First-principles data

When gaseous MoCl(NCMe) (name: (acetonitrile)chloromolybdenum) is calculated with r2SCAN-D4//ωB97X-D3(BJ) (remark: not checked against measurements), the VDE of the anion after isomerisation is 1.91 eV. When gaseous SeH(hmds) (name: (bis(trimethylsilyl)amido)hydridoselenium) is calculated with ωB97M-V//ωB97X-D3(BJ) (remark: not checked against measurements; spin-contaminated), the vertical detachment energy of the anion is 2.75 eV.